Calculated properties

Q: What does transition-state theory on HSE06-D3(BJ)//r2SCAN+rVV10 give for the reaction O-H* + MoO2Cl2 → O-MoO2Cl* + HCl at a full inhibitor layer of pivalic acid (bound by tBuCOOH + OH* → C5H9O2* + H2O; 2.8 per nm²), less one molecule per cell, on OH-terminated amorphous SiO2 (4.1 OH nm⁻²) (1.45 nm² slab cell, gas phase at 10 Pa) (remark: not checked against measurements; one patch of a glass that a learned potential made; the slab has a lower form; with estimated vibrations)?
A: The Arrhenius parameter Ea for the rate constant from the adsorbed state at 400 °C is 0.82 eV, the base-10 logarithm of the unimolecular rate constant from the adsorbed state in s⁻¹ at 400 °C is 7.1, the log10 of the rate constant of the reverse reaction in s⁻¹ at 400 °C is 10.7 and the log10 γ (γ = reaction probability per collision) at 400 °C is -5.1.

Task: estimate the transition-state theory on rev-vdW-DF2//r2SCAN+rVV10 result for the reaction O-H* + MoO2Br2 → O-MoO2Br* + HBr on OH-terminated amorphous HfO2 (6.7 OH nm⁻²) (1.19 nm² slab cell, gas phase at 10 Pa) (remark: this method missed its lab check on sticking probabilities; one patch of a glass that a learned potential made; with estimated vibrations).
Answer: Arrhenius parameter Ea for the rate constant from the adsorbed state at 250 °C 0.77 eV, base-10 logarithm of the unimolecular rate constant from the adsorbed state in s⁻¹ at 250 °C 5.7, log10 of the rate constant of the reverse reaction in s⁻¹ at 250 °C 8.8 and log10 γ (γ = reaction probability per collision) at 250 °C 0.0

Q: What does transition-state theory on HSE06-D3(BJ)//r2SCAN+rVV10 give for the reaction N-H* + HfCp(NMe2)3 → N-Hf(C5H5)(NMe2)2* + HNMe2 (HfCp(NMe2)3 = (cyclopentadienyl)tris(dimethylamido)hafnium) at a full inhibitor layer of benzenethiol (bound by PhSH + NH2* → C6H5S* + NH3; 3.4 per nm²), less one molecule per cell, on amorphous Si3N4 film surface with NH2 and NH site densities of 4.3 and 4.3 nm⁻², respectively (1.16 nm² slab cell, gas phase at 10 Pa) (remark: not checked against measurements; its edge-sharing tetrahedra may be unusually reactive; one patch of a glass that a learned potential made; the slab has a lower form; with estimated vibrations)?
A: The Arrhenius parameter Ea for the rate constant from the adsorbed state at 250 °C is 1.72 eV, the base-10 logarithm of the unimolecular rate constant from the adsorbed state in s⁻¹ at 250 °C is -6.7, the log10 of the rate constant of the reverse reaction in s⁻¹ at 250 °C is 11.8 and the log10 γ (γ = reaction probability per collision) at 250 °C is -18.1.

Q: What does transition-state theory on optB88-vdW//r2SCAN+rVV10 give for the reaction AlMe3 → AlMe2* + Me* (AlMe3 = trimethylaluminium) at a full inhibitor layer of acetic acid (bound by AcOH → C2H3O2* + ½ H2; 6.7 per nm²) on bare Cu(111) (1.48 nm² cell, gas at 10 Pa) (remark: not checked against measurements; from a constrained structure, not a true saddle; the inhibitors move aside, over an unknown barrier; with estimated vibrations)?
A: The Arrhenius parameter Ea for the rate constant from the adsorbed state at 250 °C is 0.54 eV, the base-10 logarithm of the unimolecular rate constant from the adsorbed state in s⁻¹ at 250 °C is 6.4, the log10 of the rate constant of the reverse reaction in s⁻¹ at 250 °C is -3.2 and the log10 γ (γ = reaction probability per collision) at 250 °C is -6.0.